Simulation summary

compound; symmetry; system; theory; remark; result
HfNbAlC; P-3m1; neutral v_Hf defect, 32-atom supercell; r²SCAN; -; density of states within about 0.4 eV of the Fermi level 0.454 states/eV per atom
Pd2PtNi5; P4/mmm; Fe_Pd defect, 25% Fe substitution; r²SCAN; -; "density of states within about 0.4 eV of the Fermi level 1.010 states/eV per atom; spin polarisation near the Fermi level -69.24 %; net spin moment of the cell 12.65 μB; largest spin moment on one atom 3.215 μB"
BaSrPt2Sb6; C2; -; r²SCAN; -; density of states within about 0.4 eV of the Fermi level 0.413 states/eV per atom
MoNbS2Se2; P-6m2; Cl_Se defect, 1 of 8 replaced; GFN1-xTB (tight binding); -; density of states within about 0.4 eV of the Fermi level 0.415 states/eV per atom
CdSiAs2; R3m; neutral Si vacancy, 28-atom cell; GGA-PBEsol; -; density of states within about 0.4 eV of the Fermi level 0.269 states/eV per atom
TiNb7N8; Pmm2; -; LDA; -; density of states within about 0.4 eV of the Fermi level 0.283 states/eV per atom
ZrMoTe4; P21/m; -; LDA; -; density of states within about 0.4 eV of the Fermi level 0.437 states/eV per atom
HfNbS4; P-3m1; Ta_Hf defect, 1 of 4 replaced; r2SCAN+D3(BJ); doubtful; density of states within about 0.4 eV of the Fermi level 0.416 states/eV per atom
Au5Sn; R32; neutral v_Sn defect, 24-atom supercell; GGA-PBEsol; doubtful: the k-mesh, or the interpolation on it, may be too coarse; density of states within about 0.4 eV of the Fermi level 0.356 states/eV per atom
CSi7; R3m; H_C defect, 1 of 4 replaced; GGA-PBEsol; doubtful: the average over energy may be far from the value at the Fermi level itself, and can even change the other way; density of states within about 0.4 eV of the Fermi level 0.083 states/eV per atom
MgSc3Ag4; Im-3m; -; revTPSS; doubtful: the average over energy may be far from the value at the Fermi level itself, and can even change the other way; density of states within about 0.4 eV of the Fermi level 0.839 states/eV per atom
Sn2SSeTe2; P3m1; I_Te defect (site 1 of 2), 1 of 8 replaced; PBE+D3(BJ); -; density of states within about 0.4 eV of the Fermi level 0.354 states/eV per atom